At the r²SCAN level, Ar at the coincidence boundary between Mo (110) and TiN (001) (lowest-energy site, one solute atom per 0.84 nm², 12:10 surface unit cell match, twist angle 26.2°, TiN strain -1.9% and -4.1%) (remark: an idealized interface, with no sites tried inside the TiN) shows a shortest Ar-Mo distance from the solute of 2.47 Å, a shortest Ar-N distance from the solute of 2.58 Å, a shortest Ar-Ti distance from the solute of 3.07 Å, a Bader charge of the Ar solute of -0.20 e and a Voronoi atomic volume of segregated Ar of 20.1 Å3.